DFT results

r2SCAN+U run on O4WZn2 (C2/c) finished: high-frequency dielectric constant = 6.33, ionic permittivity = 13.3, optical refractive index = 2.52, optical birefringence = 0.266, normal-incidence reflectivity from ε_∞ = 0.186, electronic polarizability α_e = 14.3 Å³ per formula unit
r2SCAN+U and HSE06 run on Mg2O6TaV (R3) finished: high-frequency dielectric constant = 4.14, ionic permittivity = 16.8, optical refractive index = 2.04, optical birefringence = 0.016, normal-incidence reflectivity from ε_∞ = 0.116, electronic polarizability α_e = 12.9 Å³ per formula unit
DFT-r2SCAN run on KNaNdTaO5 (P4/nmm) finished: high-frequency dielectric constant = 3.27, ionic permittivity = 8.98, optical refractive index = 1.81, optical birefringence = 0.053, normal-incidence reflectivity from ε_∞ = 0.083, electronic polarizability α_e = 14.0 Å³ per formula unit
DFT-HSE06 run on Sr2CdTeO6 (P21/c) finished: high-frequency dielectric constant = 3.66, optical refractive index = 1.91, optical birefringence = 0.008, normal-incidence reflectivity from ε_∞ = 0.098, electronic polarizability α_e = 15.5 Å³ per formula unit
DFT-HSE06 run on Ba6Mn5O15 (R32) finished: high-frequency dielectric constant = 4.44, optical refractive index = 2.11, optical birefringence = 0.278, normal-incidence reflectivity from ε_∞ = 0.127, electronic polarizability α_e = 48.0 Å³ per formula unit
DFT-HSE06 run on pseudobrookite cobalt dititanate finished: high-frequency dielectric constant = 4.81, optical refractive index = 2.19, optical birefringence = 0.101, normal-incidence reflectivity from ε_∞ = 0.140, electronic polarizability α_e = 12.3 Å³ per formula unit
DFT-HSE06 run on Mg3ZnO4 (R-3m) finished: high-frequency dielectric constant = 3.27, optical refractive index = 1.81, optical birefringence = 0.013, normal-incidence reflectivity from ε_∞ = 0.083, electronic polarizability α_e = 7.73 Å³ per formula unit
DFT-r2SCAN run on BFN2Sr2 (Pnma) finished: high-frequency dielectric constant = 3.38, ionic permittivity = 6.39, optical refractive index = 1.84, optical birefringence = 0.136, normal-incidence reflectivity from ε_∞ = 0.087, electronic polarizability α_e = 10.4 Å³ per formula unit
r2SCAN+U and HSE06 run on BNi2O4 (Pnma) finished: high-frequency dielectric constant = 6.84, ionic permittivity = 3.96, optical refractive index = 2.61, optical birefringence = 0.629, normal-incidence reflectivity from ε_∞ = 0.200, electronic polarizability α_e = 10.0 Å³ per formula unit
DFT-r2SCAN run on anticotunnite dilithium sulfide finished: high-frequency dielectric constant = 4.09, ionic permittivity = 9.83, optical refractive index = 2.02, optical birefringence = 0.019, normal-incidence reflectivity from ε_∞ = 0.114, electronic polarizability α_e = 5.23 Å³ per formula unit
DFT-HSE06 run on sarcopside-type cobaltous phosphate finished: high-frequency dielectric constant = 3.08, optical refractive index = 1.75, optical birefringence = 0.086, normal-incidence reflectivity from ε_∞ = 0.075, electronic polarizability α_e = 14.2 Å³ per formula unit
DFT-r2SCAN run on BCa2HN2 (Pnma) finished: high-frequency dielectric constant = 3.90, ionic permittivity = 6.43, optical refractive index = 1.98, optical birefringence = 0.169, normal-incidence reflectivity from ε_∞ = 0.107, electronic polarizability α_e = 9.77 Å³ per formula unit
DFT-HSE06 run on AgSiF5 (C2/c) finished: high-frequency dielectric constant = 2.00, optical refractive index = 1.42, optical birefringence = 0.029, normal-incidence reflectivity from ε_∞ = 0.030, electronic polarizability α_e = 5.81 Å³ per formula unit
DFT-HSE06 run on Na2PdO3 (C2/m) finished: high-frequency dielectric constant = 5.04, optical refractive index = 2.24, optical birefringence = 0.583, normal-incidence reflectivity from ε_∞ = 0.147, electronic polarizability α_e = 9.05 Å³ per formula unit
r2SCAN+U and HSE06 run on MnSnGeO5 (C2/c) (remark: has imaginary modes) finished: high-frequency dielectric constant = 3.57, optical refractive index = 1.89, optical birefringence = 0.060, normal-incidence reflectivity from ε_∞ = 0.095, electronic polarizability α_e = 10.8 Å³ per formula unit, frequency of the highest polar LO mode = 852 1/cm
r2SCAN+U+rVV10 and HSE06 run on double perovskite cesium sodium iron chloride (Fm-3m) finished: high-frequency dielectric constant = 3.02, ionic permittivity = 3.77, optical refractive index = 1.74, optical birefringence = 0.000, normal-incidence reflectivity from ε_∞ = 0.073, electronic polarizability α_e = 26.0 Å³ per formula unit
DFT-HSE06 run on hexagonal TlNiF3 (P63/mmc) finished: high-frequency dielectric constant = 3.14, optical refractive index = 1.77, optical birefringence = 0.004, normal-incidence reflectivity from ε_∞ = 0.078, electronic polarizability α_e = 7.05 Å³ per formula unit
DFT-r2SCAN run on Ca2GeP2 (Cmc21) finished: high-frequency dielectric constant = 11.1, ionic permittivity = 8.81, optical refractive index = 3.34, optical birefringence = 0.265, normal-incidence reflectivity from ε_∞ = 0.291, electronic polarizability α_e = 20.7 Å³ per formula unit
DFT-r2SCAN run on apatite-type BrO12Sr5V3 finished: high-frequency dielectric constant = 3.38, ionic permittivity = 7.46, optical refractive index = 1.84, optical birefringence = 0.011, normal-incidence reflectivity from ε_∞ = 0.087, electronic polarizability α_e = 35.6 Å³ per formula unit
DFT-r2SCAN run on La3AgO6 (P2/m) finished: high-frequency dielectric constant = 5.23, ionic permittivity = 13.7, optical refractive index = 2.29, optical birefringence = 0.393, normal-incidence reflectivity from ε_∞ = 0.153, electronic polarizability α_e = 21.6 Å³ per formula unit
DFT-HSE06 run on BiCaCuSe3 (P21/m) finished: high-frequency dielectric constant = 9.04, optical refractive index = 3.01, optical birefringence = 0.324, normal-incidence reflectivity from ε_∞ = 0.251, electronic polarizability α_e = 25.7 Å³ per formula unit
DFT-HSE06 run on C10H16Li4N2O10 (P-1) finished: high-frequency dielectric constant = 2.41, optical refractive index = 1.55, optical birefringence = 0.097, normal-incidence reflectivity from ε_∞ = 0.047, electronic polarizability α_e = 26.7 Å³ per formula unit
DFT-r2SCAN run on Cu3RbS2 (C2/m) finished: high-frequency dielectric constant = 7.05, ionic permittivity = 5.94, optical refractive index = 2.66, optical birefringence = 0.555, normal-incidence reflectivity from ε_∞ = 0.205, electronic polarizability α_e = 17.8 Å³ per formula unit
DFT-r2SCAN run on strontium bromate (Cc) finished: high-frequency dielectric constant = 2.89, optical refractive index = 1.70, optical birefringence = 0.046, normal-incidence reflectivity from ε_∞ = 0.067, electronic polarizability α_e = 13.2 Å³ per formula unit, frequency of the highest polar LO mode = 874 1/cm